MgPb2S2Se (P-3m1) by DSH+SOC → computed E_g^dir 0.936 eV
Sn3Ge11 (R3m) by PET-OMAD-S (machine-learned potential) → E_form 0.04 eV per atom
LaAg4Zn2 (I4/mmm) by r²SCAN+D3(BJ)-ATM+SOC → atomic volume 18.8 Å3/atom
In4Co (Ccce), at the lattice parameters of CoSn4 by TM → mean density of states in a window of roughly ±0.4 eV centred on E_F 0.775 states/eV per atom
In3GaN4 (Pmn21) by GFN1-xTB (tight binding) (remark: without LO-TO splitting) → ω_max(Γ) 460 cm-1
Cd3GeI8 (R-3m) by rMS-RPBEl → computed bandgap 1.94 eV
Pb2Ge2S3Se (R-3m), on the lattice of Pb2Sn2S3Se by HISS+SOC → computed E_g^dir 0.774 eV
TiAuAgCs2S4 (C222), under 0.5 GPa by DFT (LDA) → computed E_g^dir 1.693 eV